Simulation summary

ilmenite-type Cl$_3$MnNa, +1.5% (11-20) biaxial strain | HSE06 | net moment: 1.0 μB per atom
AsNiZr (space group No. 194) | PBEsol | bulk modulus: 166 GPa
Bi$_3$O$_{12}$Sb$_3$W (space group No. 146) | MS0 | mean electron mass: 0.97 electron masses
BeCd$_3$S$_3$Te (space group No. 160) | PBEsol (remark: doubtful) | mean electronic relative permittivity: 6.988 | long-wavelength refractive index (mean over directions): 2.643
Cd$_5$SSe$_2$Te$_2$ (space group No. 107) | HSE06 | density of states within about 0.2 eV of the Fermi level: 0.089 states/eV per atom
Mg2KGaS4 (space group I-42m, No. 121) | r²SCAN (remark: doubtful) | hole mass (harmonic mean over directions): 1.711 m_e
C$_4$Nb$_3$Ti (space group No. 65) | rev-vdW-DF2 | density of states within about 0.2 eV of the Fermi level: 0.356 states/eV per atom
Al$_2$InN$_3$ (space group No. 164), at 3 gigapascals | PBEsol | lowest optical phonon at the zone centre (negative if imaginary): 158.9 cm⁻¹ | mean lattice thermal conductivity at 300 K: 16.70 W/(m K) | lattice thermal conductivity across the c axis at 300 K: 17.89 W/(m K) | lattice thermal conductivity along the c axis at 300 K: 14.31 W/(m K) | mean lattice thermal conductivity at 300 K with a single isotope of each element: 16.72 W/(m K)
Mn$_2$N (space group No. 194), +2.4% (0001) biaxial strain | r²SCAN | volume: 9 Å³ per atom
ZrFeIrIn (space group F-43m) | PET-OMat-S (machine-learned potential) (remark: without LO-TO splitting) | top optical phonon: 194 cm⁻¹
Sr4NiPtCu2P4 (space group Imm2), +2% biaxial strain in the (001) plane | PBEsol | volume: 21 Å³ per atom
Zn2Cd4Te5Se (space group Cm) | PBEsol | bulk modulus: 45 GPa
HfAlSi (space group Fdd2) | r²SCAN | volume: 17 Å³ per atom
ZnInGaS4 (space group I-4) | r²SCAN | energy of formation: -0.9 eV per atom
Cd3BeN2O (space group P4/mmm), on the lattice of Ca3BeN2O | PBEsol | density of states within about 0.2 eV of the Fermi level: 0.106 states/eV per atom
Al$_2$PdV (space group No. 123) | HSE06 | energy of formation: -0.6 eV per atom